Computed values

## MgHg₃S₂Se₂ (space group R3m, No. 160)
HSE06 hybrid DFT results
formation energy from the elements: -0.58 eV/atom

## MgScPtZn (space group F-43m)
optPBE-vdW results
formation energy from the elements: -0.75 eV/atom